First-principles data

PBE+U gives TaRuMn2O8 (Imm2) a volume of 11.3 Å³ per atom.
PET-MAD-S 1.6+D3(BJ) (machine-learned potential) predicts that Kr (P63/mmc) has a volume of 47.0 Å³ per atom.
HSE predicts that ordered W0.75Mo0.25O3 (I4mm) (+2.4% [100] uniaxial strain) has a volume of 14.1 Å³ per atom.
GGA-PBEsol gives VNi5 (C2/m) a volume of 10.6 Å³ per atom.
MACE-MPA-0 (machine-learned potential) gives CrNi (Pm-3m) a volume of 12.3 Å³ per atom.
r²SCAN gives ScAgIn2 (P4/mmm) (P4/mmm configuration, 33% heteroatomic pairs) a volume of 21.0 Å³ per atom.
GGA-PBEsol predicts that Hf2FeN (P63/mmc) has a volume of 13.8 Å³ per atom.
MACE-MPA-0 (machine-learned potential) predicts that TaRh3Co3Al (Amm2) has a volume of 13.4 Å³ per atom.
WC predicts that Ni4Sn3Bi (Cm) has a volume of 17.3 Å³ per atom.
r²SCAN predicts that CdAl2O4 (Imma) (under biaxial strain of +3% in the (001) plane) has a volume of 10.9 Å³ per atom.
r2SCAN+rVV10 predicts that Pb2CdO2I2 (C2/m) has a volume of 25.4 Å³ per atom.
r2SCAN+D3(BJ) predicts that PtNb2S4Se2 (C2/m) (under biaxial strain of +1.2% in the (010) plane) has a volume of 20.6 Å³ per atom.
r²SCAN gives InGa4Al2Sb7 (R3m) (under biaxial strain of -3% in the (0001) plane) a volume of 28.6 Å³ per atom.
r²SCAN gives CaCuO2 (Cmmm) (under biaxial strain of -1.5% in the (010) plane) a volume of 11.4 Å³ per atom.
SG4 predicts that Ga5Al2As5Sb2 (R3m) (+1.5% [0001] uniaxial strain) has a volume of 24.5 Å³ per atom.
r2SCAN+D3(BJ) predicts that ordered TiSe1.5Te0.5 (P-6m2) (-1.2% [0001] uniaxial strain) has a volume of 23.1 Å³ per atom.